Simulation summary

[optB88-vdW+SOC] GaPdMn2N (P4/mmm) (remark: not the ground state): net magnetic moment = 0.82 μB/atom
[GGA-PBEsol] orthorhombic Nb2Mn2FeAl (#63): net magnetic moment = 0.47 μB/atom
[r²SCAN] monoclinic CrPd2 (#11), +2.4% (001) biaxial strain, out-of-plane dimension fixed: net magnetic moment = 0.00 μB/atom
[r²SCAN] tetragonal FeAu (#123): net magnetic moment = 1.54 μB/atom
[GGA-PBEsol] zircon-type gadolinium orthovanadate: net magnetic moment = 1.17 μB/atom
[HSE] tetragonal PbCoS2 (#129), magnetic moments reversed on every other (100) plane (remark: doubtful): net magnetic moment = 0.00 μB/atom
[HSE] ScFeC2 (Amm2): net magnetic moment = 0.44 μB/atom
[PBEsol+SOC] cubic Cr2FeGa (#216) (remark: doubtful): net magnetic moment = 0.24 μB/atom